r2SCAN run on K2NiF4-type Sr2FeO4 finished: atomic volume = 13 Å³/atom
r2SCAN run on Co13Ni2 (No. 2) finished: shear modulus of elasticity = 87 GPa, Young's modulus = 228 GPa
r2SCAN run on RbYTe2 (No. 194) finished: formation energy = -1.7 eV atom⁻¹
r2SCAN run on phospham (No. 19) finished: calculated E_gap = 5.4 eV
r2SCAN run on TaCo2B2 (31-2) (No. 12) finished: workfunction = 4.7 eV
r2SCAN run on Hf2Ni (101) (No. 140), spin-paired calculation finished: surface formation energy = 2.0 J m-2
r2SCAN run on Mn2TiGa (P4/mmm) finished: B0 = 108 GPa
r2SCAN run on AgHg2AlS4 (001) (No. 121) finished: surface formation energy = 0.2 J m-2
r2SCAN+rVV10 run on rhombohedral nickel selenide finished: density = 7.26 g/cm3, ΔE vs. competing phases = 11 meV atom⁻¹, E_coh = 4.15 eV atom⁻¹, density of states at the Fermi level = 0.42 per eV per atom; vs measured: density 7.114 g/cm³ (γ, millerite type, powder, X-ray); NiSe (phase not stated): cohesive energy 728 kJ/mol (heats of formation)
r2SCAN+rVV10 run on BiSe2 (C2/m) finished: density = 7.30 g/cm3, ΔE vs. competing phases = 15 meV atom⁻¹, E_coh = 3.00 eV atom⁻¹
MS2 run on Zr6Os7Ga16 (No. 225) finished: magnetic moment per atom = 0.0 μB/atom
HSE06 run on Cs3SiF7 (No. 127) finished: calculated Eg (direct) = 7.89 eV
r2SCAN run on Al2IrO6 (No. 58) finished: shear modulus of elasticity = 103 GPa, Young's modulus = 257 GPa
G0W0 from r2SCAN (with r2SCAN's spin-orbit coupling added) run on ordered Mg0.5Hg0.5SnAs2 (No. 82) finished: calculated lowest direct G₀W₀ quasiparticle gap including SOC = 0.31 eV, calculated direct QP gap minus fundamental QP gap (G_0W_0, SOC included) = 0.00 eV
r2SCAN run on Ta2MnFe3 (21-30) (No. 194) finished: surface formation energy = 2.9 J m-2
the RPA on formation and cohesion (on r2SCAN's orbitals) run on Ti2ZnN MAX phase (remark: from hcp Ti) finished: compound formation energy from RPA total energies = -1.03 eV atom⁻¹